| crystal | symmetry | theory | result |
|---|---|---|---|
| Hf2VS4Te2 | Cm | r2SCAN+SOC | DOS within ~0.2 eV of E_F 0.377 states/eV per atom; largest local magnetic moment (spin contribution) 1.562 μB; maximum absolute local orbital moment 0.019 μB |
| SrNiAgSi | R3m | DFT-PBEsol | DOS within ~0.2 eV of E_F 0.490 states/eV per atom; mean Fermi velocity ⟨v_F⟩ 5.564 10⁵ m/s |